r²SCAN+rVV10 run on (101)-oriented α-cristobalite SiO₂ with 4.9 × 10¹⁴ surface Si-CH₃ groups/cm², Al atom (bonded to 2 C and Cl, and to O of the surface) of intact adsorbed AlMe2Cl, surface coverage 0.61 nm⁻² finished: bond length Al-C = 1.96 Å, bond length Al-Cl = 2.15 Å, bond length Al-O (to the surface) = 2.08 Å, height above the adsorbate-free surface's top heavy atom = 0.5 Å
r²SCAN+rVV10 run on gaseous triethylaluminium (AlEt3), Al atom (bonded to 3 C), isolated-molecule calculation finished: bond length Al-C = 1.96 Å
r²SCAN+rVV10 run on uncovered (0001) face of ruthenium, Al atom (bonded to 2 C, and to 3 Ru of the surface) of intact adsorbed AlHMe2, surface coverage 0.99 nm⁻² (remark: at best metastable, as a reacted form is lower) finished: bond length Al-C = 1.99 Å, shortest bond length Al-Ru (to the surface) = 2.47 Å, longest bond length Al-Ru (to the surface) = 2.52 Å, height above the adsorbate-free surface's top heavy atom = 1.9 Å
r²SCAN+rVV10 run on p(2×1)-O/Mo(110) (0.5 ML, threefold hollow), Al atom (in CH3AlCl; bonded to C and Cl, and to 2 O of the surface) of reacted AlMe2Cl (split into CH3AlCl (on Mo and O) and CH3 (on Mo)), surface coverage 0.89 nm⁻² (remark: other products may be lower) finished: bond length Al-C = 1.92 Å, bond length Al-Cl = 2.21 Å, shortest bond length Al-O (to the surface) = 1.81 Å, longest bond length Al-O (to the surface) = 1.82 Å, height above the adsorbate-free surface's top heavy atom = 1.4 Å
PBEsol at r²SCAN's lattice run on 4H-SiC (P6₃mc, No. 186), aluminum substitutional on carbon (Al_C), 4H host, defect with charge +4 and Cs point-group symmetry finished: bond length Al-C (the shortest at the defect, 96-site cell, one k-point) = 2.002 Å
r²SCAN+rVV10 run on gaseous chlorodimethylaluminium dimer ([AlMe2Cl]2), Al atom (bonded to 2 C and 2 Cl; one of 2 alike), isolated-molecule calculation finished: bond length Al-C = 1.94 Å, bond length Al-Cl = 2.31 Å
r²SCAN+rVV10 run on clean Si(100)-p(2×2) surface with asymmetric dimers, Al atom (bonded to 2 C and Cl, and to Si of the surface) of intact adsorbed AlMe2Cl, surface coverage 0.85 nm⁻² (remark: partly dissociated, with a bond stretched by over 18%; at best metastable, as a reacted form is lower) finished: bond length Al-C = 1.95 Å, bond length Al-Cl = 2.51 Å, bond length Al-Si (to the surface) = 2.50 Å, height above the adsorbate-free surface's top heavy atom = 2.3 Å
r²SCAN+rVV10 run on clean MgO(100), Al atom (bonded to 2 C and Cl, and to O of the surface) of intact adsorbed AlMe2Cl, surface coverage 0.71 nm⁻² finished: bond length Al-C = 1.97 Å, bond length Al-Cl = 2.22 Å, bond length Al-O (to the surface) = 1.83 Å, height above the adsorbate-free surface's top heavy atom = 2.2 Å
r²SCAN+rVV10 run on NH₂/H-terminated AlN(101̄0) (one NH₂ on each top-layer Al, one H on each top-layer N), Al atom (in C2H6Al; bonded to 2 C, and to 2 N of the surface) of the adsorbed product of the step N-H* + AlMe3 → N-AlMe2* + CH4, surface coverage 1.08 nm⁻² (remark: the product may have lower forms) finished: bond length Al-C = 2.00 Å, shortest bond length Al-N (to the surface) = 1.94 Å, longest bond length Al-N (to the surface) = 1.95 Å, height above the adsorbate-free surface's top heavy atom = 0.2 Å
r²SCAN+rVV10 run on adsorbate-free (111) surface of CoSi₂ with Si/Co/Si as its top three atomic layers, Al atom (in CH3Al; bonded to C, and to 3 Si and 3 Co of the surface) of reacted AlHMe2 (split into CH3Al (on Co and Si), H (on Co and Si) and CH3 (on Si)), surface coverage 0.91 nm⁻² (remark: other products may be lower) finished: bond length Al-C = 1.95 Å, shortest bond length Al-Si (to the surface) = 2.52 Å, longest bond length Al-Si (to the surface) = 2.58 Å, shortest bond length Al-Co (to the surface) = 2.70 Å, longest bond length Al-Co (to the surface) = 2.72 Å, height above the adsorbate-free surface's top heavy atom = 1.2 Å